- monoclinic Mg2BN2Br (010) (space group C2/c, No. 15), 9.9 Å slab: r²SCAN surface energy γ 0.87 J m⁻²
- hexagonal CoAl3 (0001) (space group P63/mmc, No. 194), 7.5 Å slab: BEEF-vdW surface energy γ 1.67 J m⁻²
- cubic FrK2As (110) (space group Fm-3m, No. 225), 11.7 Å slab: HSE06 (remark: doubtful: it includes the strain energy of another functional's geometry) surface energy γ 0.21 J m⁻²
- tetragonal Zr2ZnAl (100) (space group I4/mmm, No. 139), 8.6 Å slab: LDA (remark: doubtful: it includes the strain energy of another functional's geometry) surface energy γ 1.97 J m⁻²
- kullerudite (nickel diselenide), (100)-oriented surface, 7.3 Å slab: MACE-MPA-0 (machine-learned potential) surface energy γ 0.68 J m⁻²
- monoclinic Cu2GeO3 (010) (space group Cc, No. 9), 5.3 Å slab: r²SCAN+D3(BJ) surface energy γ 0.98 J m⁻²
- cubic NbMo3 (110) (space group Fm-3m, No. 225), 6.7 Å slab: GGA-PBEsol surface energy γ 3.15 J m⁻²
- triclinic Ti13Ni2 (010) (space group P-1, No. 2), 12.8 Å slab: PET-OMat-S (machine-learned potential) surface energy γ 1.90 J m⁻²